Q: What does r²SCAN give for Ti4NbGe3 (space group I4/mcm)?
A: The calculated band gap is 0.00 eV.

Task: estimate the r²SCAN result for Mg2PdAg (space group Fm-3m).
Answer: calculated band gap 0.00 eV

Q: What does r²SCAN give for Y3PtIn3Sn2 (space group P-62m)?
A: The electrons per atom (filled shells, In 5p) is 2.2, the band centre from the Fermi level (filled shells, In 5p) is -3.70 eV, the electrons per atom (filled shells, Sn 5s) is 1.3, the band centre from the Fermi level (filled shells, Sn 5s) is -8.18 eV, the electrons per atom (filled shells, Sn 5p) is 3.0 and the band centre from the Fermi level (filled shells, Sn 5p) is -3.03 eV.

Task: estimate the r²SCAN+rVV10 result for C6H12Cl6N8O2P6 (space group P-1).
Answer: mean Bader basin volume (C) 8.1 Å³, mean Bader basin volume (H) 6.3 Å³, mean Bader basin volume (P) 3.9 Å³, mean Bader basin volume (O) 14.5 Å³, mean Bader basin volume (N) 17.3 Å³ and mean Bader basin volume (Cl) 31.0 Å³

Task: estimate the r²SCAN result for La2IrIn (space group Cmcm).
Answer: reflectance (450 nm) 40 %, reflectance (550 nm) 42 %, reflectance (633 nm) 47 % and reflectance (650 nm) 48 %

Task: estimate the r²SCAN shifted to the HSE06 gap result for Ba3SrSi2O8 (space group P-3m1).
Answer: refractive index at 589 nm (across c) 1.78 and refractive index at 589 nm (along c) 1.82

Q: What does r²SCAN give for YRhGa3 (space group Pm-3m)?
A: The bulk modulus is 115 GPa.

Task: estimate the r²SCAN result for NiAu14In (space group Amm2).
Answer: electrons per atom (filled shells, Ni 3d) 8.9, band centre from the Fermi level (filled shells, Ni 3d) -1.00 eV, electrons per atom (filled shells, Au 5d) 9.8, band centre from the Fermi level (filled shells, Au 5d) -4.45 eV, electrons per atom (filled shells, In 5s) 1.3 and band centre from the Fermi level (filled shells, In 5s) -6.38 eV

Task: estimate the r²SCAN+U result for Sr2MnSnO6 (space group P4/mmm).
Answer: gap slope with pressure 24.5 meV/GPa, calculated gap slope with log volume -4.25 eV, calculated least direct gap slope with log volume -4.25 eV, log moment slope with log volume 0.50 and hydrostatic bulk modulus 173 GPa

Task: estimate the r²SCAN+rVV10 result for C12H9ClN4Pt (space group C2/c).
Answer: hole mass (at 5° from c) 18 m_e and hole mass (at 5° from the normal to the bc plane) 30 m_e

Task: estimate the r²SCAN+U shifted to the HSE06 gap result for Li4Fe2O5 (space group Cmmm).
Answer: refractive index at long wavelengths 2.04, electronic permittivity 4.16, refractive index at 589 nm 2.13, birefringence at long wavelengths 0.089, birefringence at 589 nm 0.112 and Abbe number 16

Q: What does r²SCAN give for TiTaCu2Si4 (space group P4mm)?
A: The electrons per atom (filled shells, Si 3p) is 2.9 and the band centre from the Fermi level (filled shells, Si 3p) is -4.06 eV.

Q: What does r²SCAN give for Sc4IrPt5 (space group C2/m)?
A: The permittivity at 633 nm (ε1) is -4.1 and the permittivity at 633 nm (ε2) is 19.

Task: estimate the r²SCAN result for Ca2Rh12Si7 (space group P-6).
Answer: mean Bader basin volume (Ca) 12.3 Å³, mean Bader basin volume (Rh) 17.3 Å³ and mean Bader basin volume (Si) 10.9 Å³

Task: estimate the r²SCAN+rVV10 result for KTlBeI4 (space group P2_1/m).
Answer: calculated band gap 3.66 eV

Q: What does r²SCAN give for K4CuV5O15Cl (space group P4)?
A: The elastic constant (C16) is -2.3 GPa.